{"compound": "Ba2AgGa4Ge3", "space_group": "C222", "system": "Zn replacing Ga (Zn_{Ga}) (site 1 of 3), 1 of 12 replaced", "method": "HISS", "density of states N(E) averaged over approximately EF ± 0.4 eV [states/eV per atom]": 0.260}